First-principles data

Formula; System; Method; Remark; Minimum Nd–oxygen vacancy separation [Å]
isolated slab with 6 metal-atom layers built from bulk P21/c HfO2 in the (-111) orientation; clean film with 2 Nd on the Hf sublattice and 1 O vacancy per cell (A = 44 Å²), Nd in the second-outermost cation layer; r2SCAN+rVV10; "not checked against measurements; includes a move of the O vacancy to the surface"; 4.64